Calculations on Sm3Ti3O8Se2 (space group P21/m, monoclinic) with r2SCAN+U yield an average Bader charge of Sm of 2.11 e, an average Bader charge of Ti of 2.23 e, an average Bader charge of O of -1.31 e and an average Bader charge of Se of -1.29 e.
With r2SCAN, we obtain for Zr8Co2Ru (space group C2/m) an average Bader charge of Zr of 0.87 e, an average Bader charge of Co of -2.16 e and an average Bader charge of Ru of -2.61 e.
Calculations on FePd3 (space group R-3m, rhombohedral) with r2SCAN yield a computed bandgap energy of 0.0 eV. In experiments on FePd3 (Pm-3m), the band gap is 0 eV (a metal, no gap).
With r2SCAN, we obtain for Pr3RuO7 (space group Amm2, orthorhombic) a compression modulus of 112 GPa.
Calculations on ScTiIrO6 (space group P-31c) with r2SCAN yield a largest on-site spin moment (sphere-integrated) of 0.75 Bohr magnetons.
With r2SCAN, we obtain for hollandite KIr4O8 (space group C2/m, monoclinic) a potassium electric field gradient (Vzz) of 7.68 ×10²¹ V/m², a ηQ(K) of 0.20, a magnitude of the K quadrupole coupling constant of 11.2 MHz and a highest nuclear quadrupole resonance frequency of potassium of 5.63 MHz.
Calculations on Li2Ag2MgCl6 (space group C2/m, monoclinic) with r2SCAN yield a conduction-band effective mass of 0.44 m₀.
With r2SCAN, we obtain for Sc4SnBiN2 (space group P-6m2, hexagonal) an imaginary dielectric function ε2 (interband only) at 0.5 eV of 38, an imaginary dielectric function ε2 (interband only) at 0.75 eV of 52, an imaginary dielectric function ε2 (interband only) at 1 eV of 43, an imaginary dielectric function ε2 (interband only) at 1.25 eV of 31, an imaginary dielectric function ε2 (interband only) at 1.5 eV of 15 and an imaginary dielectric function ε2 (interband only) at 2 eV of 12.